## LiAg3In in P21/m
DFT (r2SCAN) results
ΔH$_{f}$: -0.17 eV per atom

## CuMg$_{8}$Al$_{15}$O$_{32}$ in R-3m
DFT (r2SCAN) results
ΔH$_{f}$: -3.13 eV per atom

## Ag$_{2}$CdSiO$_{4}$ in I-4
r²SCAN+rVV10 results
ΔH$_{f}$: -1.49 eV per atom

## SrV$_{4}$O$_{10}$ in P-1
r²SCAN+U results
ΔH$_{f}$: -2.61 eV per atom